{"formula": "one H atom on free-standing pristine graphene", "xc": "transition-state theory on rev-vdW-DF2 on r²SCAN+rVV10 geometries", "remark": "not checked against measurements; the atom probably desorbs more easily than it passes; rough, by a factor of ten or more; no tunnelling", "log10 of the rate of crossing the barrier through the sheet in s⁻¹ (from where it lands, 25 °C)": -55.0, "log10 of the rate of crossing the barrier through the sheet in s⁻¹ (from where it lands, 400 °C)": -16.9}
{"formula": "borophosphosilicate glass (Si₂₈B₆P₄O₇₅, B:P:Si = 3:2:14)", "case": "reaction Si-O + H2O → Si-OH + H-O of one molecule with one Si-O bond, at one 1.66 Å bond picked for a low transition state, with the attacked Si bonded to 4 O, and the leaving O to 1 P and 1 Si at an angle of 123° to the bond, in the product", "xc": "r²SCAN+rVV10", "remark": "the glass is a bond-switching model; other bonds change too; the molecule splits at another bond first", "distance from the attacked Si to the leaving O [Å]": 2.83, "distance from the attacked Si to the molecule's O [Å]": 1.64, "distance from the molecule's O to the transferred H [Å]": 1.51, "distance from the leaving O to the transferred H [Å]": 1.02}
{"formula": "amorphous InGaZnO4", "case": "O atom (bonded to 1 In, 1 Ga and 2 Zn; to 1 Ga and 2 Zn without the defect; 3.55 Å from the defect) at an O vacancy (charge +2; the missing O was bonded to 1 Ga and 3 Zn; nearest metals Zn at 2.1 Å, Zn at 2.1 Å, Ga at 2.1 Å, Zn at 2.3 Å and Ga at 3.1 Å)", "xc": "LAK on r²SCAN geometries", "remark": "such values missed their lab check; a learned potential made the glass; the sign means little, as η is near 1", "quadrupole coupling C_Q of ¹⁷O [MHz]": 1.67}
{"formula": "the gas-phase dissociative electron attachment e⁻ + Ga(EtCp)Me2 → GaMe2⁻ + EtCp", "xc": "ωB97M-V//ωB97X-D3(BJ)", "remark": "not checked against measurements", "thermochemical threshold energy at 0 K [eV]": 1.91}
{"formula": "Σ25 (430)[001] symmetric tilt grain boundary in rock-salt MgO", "xc": "r²SCAN", "remark": "not checked against measurements; may depend on the cell's size", "work of separation to the crystal's plain, relaxed faces [J/m²]": 2.85}
{"formula": "the aqueous equilibrium [Ta(OH)4(H2O)2]⁺ ⇌ [TaO(OH)3(H2O)2] + H⁺", "xc": "ωB97M-V/C-PCM//B3LYP-D4 with no outer waters and a literature proton hydration energy", "remark": "the same calculation in ωB97M-V/SMD missed its lab check", "pKa at 25 °C": 0.8}
{"formula": "free-standing ZrO₂ slab (parent phase: monoclinic P21/c, orientation: (101), cation layers: 7)", "case": "clean slab", "xc": "r²SCAN+rVV10", "remark": "not checked against measurements; the k-mesh can miss a band edge", "ionisation energy (mean of both faces) [eV]": 6.39, "electron affinity (mean of both faces) [eV]": 1.95, "calculated band gap (counting any surface states) [eV]": 4.44}
{"formula": "parallel bilayer of H-WTe2 on H-MoTe2 in AbA BcB stacking", "case": "atomic planes listed from the bottom, A/B/C for anions, layers strained to share one in-plane unit cell", "xc": "LDA", "remark": "not checked against measurements", "interlayer spacing between the facing atomic planes [Å]": 3.353, "electrostatic potential step (vacuum above minus below) [mV]": -21.7, "interlayer shear mode of rigid layers [cm-1]": 16.6, "interlayer breathing mode of rigid layers [cm-1]": 23.8}
{"formula": "Mo3Al", "sg": "Pm-3n", "case": "F trapped at a vacancy of Mo", "xc": "r²SCAN+rVV10 on rescaled r²SCAN geometries", "remark": "not checked against measurements", "log10 of the vacancies per host atom needed to trap half of the F (100 °C)": -44.3, "log10 of the vacancies per host atom needed to trap half of the F (400 °C)": -24.9, "log10 of the vacancies per host atom needed to trap half of the F (800 °C)": -15.9}
{"formula": "hydroxylated α-cristobalite SiO₂(101) with 4.9 single silanols per nm²", "case": "reaction O-H* + Y(MeCp)3 → O-Y(MeCp)2* + MeCpH (first ligand exchange), slab model with a 1.63 nm² lateral cell", "xc": "transition-state theory on ωB97M-V//r²SCAN+rVV10", "remark": "r2SCAN+rVV10 missed its lab check on barriers", "log10 of the rate constant of crossing the barrier in s⁻¹ (from the adsorbed state, 100 °C)": 4.1, "log10 of the rate constant of crossing the barrier in s⁻¹ (from the adsorbed state, 200 °C)": 5.9, "log10 of the rate constant of crossing the barrier in s⁻¹ (from the adsorbed state, 300 °C)": 7.1, "log10 of the rate constant of crossing the barrier in s⁻¹ (from the adsorbed state, 400 °C)": 7.9}
{"formula": "OH-terminated amorphous HfO₂ (6.7 OH nm⁻²)", "case": "bis(ethylcyclopentadienyl)ruthenium adsorbed on a full inhibitor layer of butanethiol (bound by BuSH + OH* → C4H9S* + H2O; 3.3 per nm²), 1.19 nm² of surface per supercell", "xc": "transition-state theory on optB88-vdW//r²SCAN+rVV10", "remark": "not checked against measurements; one patch of a glass that a learned potential made; with estimated vibrations", "Arrhenius activation energy of molecular desorption (250 °C) [eV]": 0.92, "log10 of the rate constant of molecular desorption in s⁻¹ (150 °C)": 7.3, "log10 of the rate constant of molecular desorption in s⁻¹ (250 °C)": 9.4, "log10 of the rate constant of molecular desorption in s⁻¹ (350 °C)": 10.8}
{"formula": "gaseous Ru(CO)4(py)", "case": "py: pyridine", "xc": "PBE0-D3(BJ)", "shortest Ru-C distance (centre to ligand) [Å]": 1.872, "longest Ru-C distance (centre to ligand) [Å]": 1.934, "Ru-N distance (centre to ligand) [Å]": 2.177, "intrinsic atomic orbital charge on the central Ru [e]": 0.53, "Bader charge on the central Ru [e]": 0.76}
{"formula": "H-covered Ge(001)-2×1, with its top layer of Si", "case": "band of the bend of SiH bonded to two Ge (mixed with the bend of H bonded to two Si; the lower in wavenumber of 2 such; one mode per cell) at the reacting site after the step H* + H* → H2(g) (with both atoms from the first of two neighbouring top atoms that aren't dimerised (SiH-H and SiH-H); each site atom also has an outer H), computational cell 2.6 nm² in area", "xc": "PBEsol", "remark": "not checked against measurements; the product may have lower forms", "infrared intensity (per cell, field normal to the surface) [km/mol]": 0.0}
{"formula": "the gas-phase reaction HfF4(NH3) → HfF4 + NH3", "xc": "PBE0-D3(BJ)", "remark": "not checked against measurements", "bond dissociation enthalpy at 298 K [kJ/mol]": 95.7, "reaction entropy at 298 K and 1 bar [J/(mol K)]": 127}
{"formula": "gaseous RuHCl3", "case": "name: trichlorohydridoruthenium", "xc": "ωB97M-V//ωB97X-D3(BJ)", "remark": "a ground state's spin is unsure", "Ru 4d share of the extra electron's orbital in the relaxed anion [%]": 76, "Cl 3p share of the extra electron's orbital in the relaxed anion [%]": 23, "root-mean-square radius of the extra electron's orbital in the relaxed anion [Å]": 1.5}
{"formula": "dissociative electron attachment to gas-phase O₂CH yielding HCO⁻ + O", "case": "parent molecule: the neutral radical of the formato ligand", "xc": "PBE0-D3(BJ)//ωB97X-D3(BJ)", "remark": "not checked against measurements", "thermochemical threshold energy at 0 K [eV]": 4.17}
{"formula": "isolated system of one neutral silicon atom and one neutral scandium atom", "case": "lowest-energy state found, with respect to the isolated atoms", "xc": "scalar-relativistic CCSD(T)", "remark": "not checked against measurements", "interaction energy (0.45 Å apart) [eV]": 910.0, "interaction energy (0.5 Å apart) [eV]": 676.4, "interaction energy (0.6 Å apart) [eV]": 404.2, "interaction energy (0.7 Å apart) [eV]": 263.5, "interaction energy (0.8 Å apart) [eV]": 179.3, "interaction energy (0.9 Å apart) [eV]": 118.8}
{"formula": "Ba-doped SrTiO₃ perovskite (1 Ba replacing Sr per 4 f.u.)", "case": "coherent (001) film in the Pm phase at 0% in-plane strain", "xc": "r²SCAN+rVV10", "remark": "not checked against measurements; for one orientation of the dopants", "strain energy relative to the stress-free cell [meV per formula unit]": 0.0, "mean in-plane stress (positive if tensile) [GPa]": -0.1}
{"formula": "alpha-Al2O3", "sg": "R-3c", "case": "S on O's site, net spin 0 μB at charge +2 and 1 μB at charge +1", "xc": "DD-r²SCAN", "remark": "one charge is never the lowest (negative U); a lower electronic state was found; one vibration describes it poorly; such values missed their lab check", "Huang Rhys factor (charge +2, from the geometry of charge +1)": 33, "effective phonon energy (charge +2, along the +2/+1 configuration coordinate) [meV]": 79, "Huang Rhys factor (charge +1, from the geometry of charge +2)": 87, "effective phonon energy (charge +1, along the +2/+1 configuration coordinate) [meV]": 39, "emission width at 0 K (electron capture at charge +2) [eV]": 0.98}
{"formula": "Si–O bond cleavage in Si(OH)F₂-OSiH₃ (a cluster model of SiO₂) by H₃PO₄ in aqueous solution", "case": "associative pathway, 3 additional explicit waters, etchant concentration 1 mol/L", "xc": "ωB97M-V/SMD//B3LYP-D4", "remark": "this method missed its lab check; the change with temperature is unreliable", "Gibbs energy barrier at 80 °C (largest rise from the reactants or any minimum reached first) [kJ/mol]": 59.5, "log10 of the Eyring rate per bond in s⁻¹ (80 °C, 1 mol/L of etchant)": 4.1, "Gibbs energy barrier at 160 °C (largest rise from the reactants or any minimum reached first) [kJ/mol]": 75.6, "log10 of the Eyring rate per bond in s⁻¹ (160 °C, 1 mol/L of etchant)": 3.8}
{"formula": "the gas-phase dissociation SiHMeCl2 → SiHCl2 + CH3", "xc": "B2GP-PLYP-D3(BJ)//ωB97X-D3(BJ)", "remark": "not checked against measurements", "bond dissociation energy at 0 K [eV]": 3.87}
{"formula": "monoclinic (P21/c) Hf0.5Zr0.5O2 with W on 12.5% of the cation sites and compensating vacancies on 6.25% of the cation sites", "case": "stress-free, one quasi-random Zr14Hf12W4O64 cell", "xc": "HSE06", "mean static permittivity (at fixed strain)": 18.7, "lowest principal static permittivity (at fixed strain)": 16.2, "middle principal static permittivity (at fixed strain)": 19.7, "highest principal static permittivity (at fixed strain)": 20.2}
{"formula": "gaseous Si(OH)2(OEt)", "case": "name: ethoxodihydroxosilicon", "xc": "ωB97X-D3(BJ)", "zero-point energy [eV]": 2.709}
{"formula": "the gas-phase reaction Mo(EtCp)(CO)2(NO) → Mo(CO)2(NO) + EtCp", "xc": "a collision-limit estimate on ωB97M(2)//PBE0-D3(BJ)", "remark": "not checked against measurements; far from the other functionals", "log10 of an upper bound on the high-pressure rate constant in s⁻¹ (200 °C)": -38.1, "log10 of an upper bound on the high-pressure rate constant in s⁻¹ (300 °C)": -27.7, "log10 of an upper bound on the high-pressure rate constant in s⁻¹ (400 °C)": -20.4}